* bare Rh(111) surface, C atom (in C5H5; bonded to H and 2 C, and to Rh of the surface; one of 5 alike) of the adsorbed product of the step RuCp2 → Ru(C5H5)* + C5H5*, adsorbed at an areal density of 1.01/nm²: r2SCAN+rVV10 (remark: the product may have lower forms) d(C–H) 1.08 Å, minimum bond distance r$_{min}$(C–C) 1.43 Å, largest bond length d(C–C) 1.47 Å, bond length between adsorbate C and surface Rh 2.17 Å, z − z(top heavy atom of the adsorbate-free surface) 2.2 Å
* gas-phase ion-pair formation e⁻ + MoCl(OMe) → MoCl⁻ + OCH3⁺ (rearranged) + e⁻: PBE0-D3(BJ)//ωB97X-D3(BJ) (remark: not checked against measurements; a ground state's spin is unsure) thermodynamic threshold (T = 0 K) 9.63 eV
* pristine Ru(0001), reaction RuO4 → RuO3* + O* at a full inhibitor layer of (dimethylamino)trimethylsilane (bound by SiMe3(NMe2) → SiC5H14N* + ½ H2; 1.9 per nm²), less one molecule per cell,, lateral cell area: 1.57 nm²: optB88-vdW//r2SCAN+rVV10 (remark: not checked against measurements; an unconfirmed saddle) ΔE‡ relative to the separated reactants -4.95 eV, transition-state energy difference between the inhibited and uninhibited surfaces (inhibited − uninhibited, each at its best site) -0.39 eV
* VAl$_3$ (space group I4/mmm), Al-on-vanadium antisite defect (Al$_\text{V}$), Al3Ti-type structure: r2SCAN + dilute-defect thermodynamics (remark: not checked against measurements; uses lower magnetic states in which it wasn't relaxed) apparent activation energy of defect formation at 300 °C in the perfectly stoichiometric compound 2.09 eV, apparent activation energy of defect formation at 300 °C for a 0.2 at.% Al excess 0.27 eV, apparent activation energy of defect formation at 300 °C for a 0.2 at.% V excess 3.45 eV
* AlN(10$\bar{1}$0) with all Al on-top sites singly occupied by NH$_2$ and all N on-top sites by H, band of the twist of CH2 bonded to C and N (3 modes per cell) at the reacting site after the step N-H* + Hf(NEtMe)4 → N-Hf(NEtMe)3* + HNEtMe, lateral cell size 0.9 nm²: DFT-PBEsol (remark: not checked against measurements; the product may have lower forms) infrared intensity per cell for polarization perpendicular to the surface 3.9 km/mol
* TiO$_2$ in the rutile structure with Al on 2 of the Ti sites and 1 O site left vacant in 16 formula units, most stable structure found, P1 symmetry, monodomain (101) film epitaxially constrained to MoO$_2$, axes referred to ideal rutile, evaluated at fixed strain and 0 K: DFT-PBEsol (remark: the same calculation in r2SCAN+rVV10 missed its lab check; the rutile cell can't hold a distortion that may lower it; for one orientation of the dopants; seems to include a switch that may be irreversible; the cell is polar, so this may be a frozen ferroelectric's response; undoped rutile TiO2 comes out much too soft) cross-plane relative permittivity ε$_r$ from the D–E chord between ±1 MV/cm 173, change in out-of-plane polarization from 0 to 1 MV/cm, for the stiffer sign of the field 9.53 μC/cm², out-of-plane W$_{st}$ at 1 MV/cm (stiffer field polarity) 4.66 J/cm³
* amorphous indium gallium zinc oxide with an atomic ratio of In:Ga:Zn = 1:1:4, O atom (bonded to 1 Ga and 2 Zn at 1.82 to 1.94 Å), defect-free, melt-quenched sample 4: HSE06 on r2SCAN geometries (remark: such values missed their lab check; a learned potential made the glass) ¹⁷O quadrupole coupling constant (C_Q) 5.66 MHz
* the reaction Ni(iPr-amd)2* → Ni(CH3CH(CH3)NC(CH3)NC(CH3)CH3)(iPr-amd)* + H* on Al/Ni-terminated NiAl(110) precovered with 12.2 Al per nm², 1.64 nm² cell, iPr-amd: N,N'-diisopropylacetamidinate: rev-vdW-DF2 (remark: this method missed its lab check on clean surfaces' barriers; the surface itself rearranges) energy of the activated complex relative to the reactant in the gas phase -2.35 eV
* gaseous SiI(NMe2)3: PBE0-D3(BJ) Si-L bond length (L bound through I) 2.524 Å, Si-L bond length (L bound through N) 1.702 Å, central Si atomic charge from intrinsic atomic orbitals 1.29 e, q(Si) of the central atom from Bader analysis 2.97 e
* cleavage of fluorine from surface-bound SiF$_3$N(CH$_3$)$_2$, with SiF$_2$N(CH$_3$)$_2$ and F both staying adsorbed, on tetragonal MoSi$_2$(112) terminated by silicon: harmonic transition-state theory on RPBE//rev-vdW-DF2 lg(k$_{rev}$/s⁻¹) at 300 °C, site-normalised, unit coverages -2.7, log10 of the reactive uptake coefficient per gas-surface collision at T = 300 °C -15.2
* Pca2_1 Hf$_{0.5}$Zr$_{0.5}$O$_2$ (010) slab in vacuum (6 cation layers), clean slab, biaxial strain of +3%, polar axis along c, alternating Hf/Zr layers: r2SCAN+rVV10 (remark: not checked against measurements) fraction of the bulk polar displacement present at the slab centre, along the bulk polar direction 125 %, magnitude of the lateral cation–anion polar displacement at the film's mid-thickness 0.317 Å, out-of-plane polar displacement of cations relative to anions at the film centre (magnitude) 0.000 Å
* vitreous Hf$_2$Si$_2$O$_5$N$_2$, reaction Si-N + NH3 → Si-NH2 + H-N of one molecule with one Si-N bond, one bond picked for low TS energy, r = 1.78 Å, attacked Si coordination: 2 O + 2 N, leaving N coordination: 1 Si + 3 Hf (98°, 112°, 136° to the bond): r2SCAN+rVV10 (remark: barely checked against measurements; a learned potential made the glass; probably about 0.2 eV too low, to judge by coupled cluster on molecules; the search is unsure in glasses with a metal; the highest of 2 saddles; a higher saddle may lie on the way) transition-state energy relative to the gas-phase molecule and pristine glass -0.18 eV
* amorphous HfO2 with 6.7 OH per nm², reaction O-H* + Hf(NMe2)4 → O-Hf(NMe2)3* + HNMe2 (Hf(NMe2)4 = tetrakis(dimethylamido)hafnium) at a full inhibitor layer of (diethylamino)trimethylsilane (bound by SiMe3(NEt2) + H* → SiC3H9* + C4H11N; 2.5 per nm²), 1.19 nm² cell: optB88-vdW//r2SCAN+rVV10 (remark: not checked against measurements; a surface atom is drawn up, over an unknown barrier; one patch of a glass that a learned potential made) ΔE, separated reactants → adsorbed products -0.86 eV, reaction energy from the separated reactants to the separated products -0.39 eV
* bare W(110), surface W atom (bonded to 10 W, and to Cl and Mo of the adsorbate; level with the adsorbate-free surface's top heavy atom; one of 2 alike) beside reacted MoO2Cl2 (split into ClMoO2 (on W) and Cl (on W)), coverage 0.88 per nm²: r2SCAN+rVV10 (remark: other products may be lower) minimum bond distance r$_{min}$(W–W) 2.66 Å, largest bond length d(W–W) 3.33 Å, bond length between surface W and adsorbate Cl 2.64 Å, bond length between surface W and adsorbate Mo 2.67 Å
* OH-terminated amorphous Ta$_2$O$_5$ (4.7 OH nm⁻²), H2O adsorbed on a full inhibitor layer of bis(dimethylamino)dimethylsilane (bound by SiMe2(NMe2)2 + H* → SiC4H12N* + C2H7N; 3.1 per nm²), lateral cell area: 1.27 nm²: HSE06-D3(BJ)//r2SCAN+rVV10 (remark: r2SCAN+rVV10 missed its lab check on layers' densities and losses; one patch of a glass that a learned potential made; the slab has a lower form) non-dissociative adsorption energy (negative if bound) -0.65 eV
* Ni(CO)$_3$ + CH$_3$OH → NiH(CH$_3$O)(CO)$_3$ (gas phase, oxidative addition): ωB97X-D3(BJ) (remark: the path may end in a higher isomer of the product) molar reaction entropy Δ$_r$S at T = 298 K and p = 1 bar -148.4 J/(mol K), ZPE contribution to the enthalpy of reaction -5.7 kJ mol⁻¹
* Ge-doped tetragonal Hf$_{0.5}$Zr$_{0.5}$O$_2$ (P42/nmc) with 6.25% of the cation sites substituted, ε$_{xx}$ = ε$_{yy}$ = +1% referred to the polar phase's (001) plane, this phase's own lowest-energy orientation, one SQS realization, Hf$_{15}$Zr$_{15}$Ge$_2$O$_{64}$: r2SCAN+rVV10 (remark: the tetragonal cell is distorted, and is tetragonal only on average) effective coordination number of germanium 4.0, mean bond length around Ge 1.784 Å, effective coordination number of hafnium 6.1, mean bond length around Hf 2.112 Å, effective coordination number of zirconium 6.4, mean bond length around Zr 2.141 Å
* Si2N2O (space group Cmc21), vacancy of O, net spin 0 μB at charge +2 and 1 μB at charge +1: HISS + one-dimensional multiphonon theory with HSE06 coupling (remark: one charge is never the lowest (negative U); the repulsion is overstated; such values missed their lab check badly, and real capture can be far faster) hole capture cross-section σ$_p$ at room temperature via direct multiphonon emission, defect charge q = +1 before capture 1.8e-21 cm²
* reaction MoO* → Mo* + O* on Mo/N-terminated β-Mo2N(001): harmonic transition-state theory on RPBE//rev-vdW-DF2 (remark: the saddle has no imaginary mode on a rigid slab) log10 of the rate constant of the forward reaction in s⁻¹ at 200 °C 0.4, log10 of the rate constant of the forward reaction in s⁻¹ at 300 °C 2.7, log10 of the rate constant of the forward reaction in s⁻¹ at 400 °C 4.2, lg(k$_{rev}$/s⁻¹) at 300 °C, site-normalised, unit coverages 10.2
* gas-phase ion-pair formation e⁻ + SiH3(SMe) → SiH2(SMe)⁺ + H⁻ + e⁻: B2GP-PLYP-D3(BJ)//ωB97X-D3(BJ) (remark: not checked against measurements) thermodynamic threshold (T = 0 K) 10.10 eV
* Si(OEt)4 adsorbed on α-cristobalite SiO2(101) with 4.9 Si-CH3 per nm², coverage 0.61 per nm², intact: r2SCAN+rVV10 Bader charge on the adsorbate (net, positive for electron loss) 0.00 e, vacuum energy level shift on adsorption -0.06 eV
* reaction chain-C6* → 2 CCC* on Ru/Si-terminated CsCl-type RuSi(110), chain-C6: a chain of bare carbon atoms: rev-vdW-DF2 (remark: not checked against measurements) reaction energy relative to isolated adsorbed species, without coadsorbate interactions 0.71 eV
* amorphous indium gallium zinc oxide with an atomic ratio of In:Ga:Zn = 10:1:1, O atom (bonded to 4 In; 3.13 Å from the defect) at an O vacancy (charge 0; the missing O was bonded to 4 In; nearest metals In at 1.9 Å, In at 2.1 Å, In at 2.3 Å, In at 2.3 Å and In at 3.4 Å): DFT-r2SCAN (remark: such values missed their lab check; a learned potential made the glass) ¹⁷O quadrupole coupling constant (C_Q) -1.86 MHz, asymmetry parameter of the nuclear quadrupole interaction 0.46
* vapor-phase conversion of Al(CH3)2Cl to Al(CH3N(CH3)NH)(CH3)2 by protonolysis with (CH3)2NNH2 (byproduct HCl): collision-limit rate theory on PBE0-D3(BJ)//ωB97X-D3(BJ) (remark: the same calculation in ωB97M-V missed its lab check on rates; no saddle was found, and the real rate may be far lower; the pair may be trapped as a complex) log10 of an upper bound on the high-pressure-limit rate coefficient in cm³ molecule⁻¹ s⁻¹ at 100 °C -20.9, log10 of an upper bound on the high-pressure-limit rate coefficient in cm³ molecule⁻¹ s⁻¹ at 200 °C -18.8, log10 of an upper bound on the high-pressure-limit rate coefficient in cm³ molecule⁻¹ s⁻¹ at 300 °C -17.4, log10 of an upper bound on the high-pressure-limit rate coefficient in cm³ molecule⁻¹ s⁻¹ at 400 °C -16.4
* the gas-phase reaction [V(NCO)4]2 → 2 V(NCO)4: ωB97M-V//PBE0-D3(BJ) (remark: not checked against measurements; a ground state's spin is unsure) ΔH$_{diss}$ at 298 K 66.1 kJ mol⁻¹, reaction free energy at 298 K and 1 bar -9 kJ mol⁻¹, reaction free energy at 500 K and 1 bar -60 kJ mol⁻¹, reaction free energy at 700 K and 1 bar -111 kJ mol⁻¹
* SnNiLa (space group Pnma), r²SCAN geometry, b < c < a setting: LAK + Boltzmann transport with a constant mean free path (remark: the same calculation in r2SCAN missed its lab check) ordinary R$_H$ at 295 K (H ∥ a, low-field limit, negative if electron-like) 5.36 ×10⁻¹⁰ m³/C, ordinary R$_H$ at 295 K (H ∥ b, low-field limit, negative if electron-like) 4.00 ×10⁻¹⁰ m³/C, R$_H$ (ordinary, B → 0, B ∥ c, T = 295 K, negative if electron-like) 0.090 ×10⁻¹⁰ m³/C, ordinary Hall coefficient R$_0$ in the weak-field limit at 295 K, averaged over directions (negative for electron-like carriers) 3.15 ×10⁻¹⁰ m³/C
* gas-phase reaction Hf(NEtMe)4 + NH3 → Hf(NH2)(NEtMe)3 + HNEtMe: ωB97M(2)//PBE0-D3(BJ) (remark: not checked against measurements; the barrier from the reactants' complex may be much higher) ΔH^‡ at 298 K for one step, referenced to isolated reactants 9.4 kJ mol⁻¹
* gaseous C2H5Cl, name: chloroethane: binary-encounter-Bethe (BEB) theory on Hartree-Fock orbitals with an ωB97M-V threshold (remark: not checked against measurements) total electron-impact ionization cross section Q$_{ion}$(12 eV) 0.236 Å², total electron-impact ionization cross section Q$_{ion}$(15 eV) 1.06 Å², total electron-impact ionization cross section Q$_{ion}$(20 eV) 3.03 Å², total electron-impact ionization cross section Q$_{ion}$(30 eV) 5.93 Å², total electron-impact ionization cross section Q$_{ion}$(50 eV) 8.34 Å², total electron-impact ionization cross section Q$_{ion}$(70 eV) 8.82 Å²
* gas-phase dissociation Hdmamp⁺ → (CH3)2NCHC(CH3)2OH + H⁺, parent molecule: 1-dimethylamino-2-methyl-2-propanol: ωB97M-V//ωB97X-D3(BJ) (remark: not checked against measurements) ΔE$_{diss}$(0 K) 9.90 eV
* lone Ru adatom on stepped Ir(111) at the B step (triangular microfacet): transition-state theory on r2SCAN+rVV10 (remark: this method missed its lab check on barriers; functionals disagree on its spin) step-down hop rate per path at 25 °C 230000 s⁻¹, step-down hop rate per path at 100 °C 5.5e+06 s⁻¹, step-down hop rate per path at 250 °C 2.1e+08 s⁻¹, step-down hop rate per path at 400 °C 1.5e+09 s⁻¹
* reaction [Zn(H$_2$O)$_6$]²⁺ + C$_2$H$_6$O$_7$P$_2$²⁻ ⇌ [Zn(C$_2$H$_6$O$_7$P$_2$)(H$_2$O)$_4$] + 2 H$_2$O in aqueous solution, ligand, in any protonation state: 1-hydroxyethane-1,1-diphosphonate: r2SCAN-D4/SMD//B3LYP-D4 with 12 explicit outer waters (remark: the same calculation in ωB97M-V/SMD missed its lab check; the method's mean absolute error on like measurements is 1.9 log units) common logarithm of the equilibrium binding constant at 25 °C 4.0
* pseudomorphic Nb overlayer on Re(0001): DFT-PBEsol (remark: the same calculation in r2SCAN+rVV10 missed its lab check on wetting; the program warned about an electronic state) −E$_{ads}$ per atom for the first monolayer, relative to free atoms (positive = bound) 7.66 eV